crystal, case, theory, barrier height from the adsorbed reactant to the transition state [eV], activation barrier for the back reaction starting from separately adsorbed products [eV]
HCOOH* → COOH* + H* on Cp-precovered Rh(111) (1.3 Cp/nm²), simulation cell of 1.57 nm² in the surface plane, RPBE//rev-vdW-DF2, 0.60, 1.09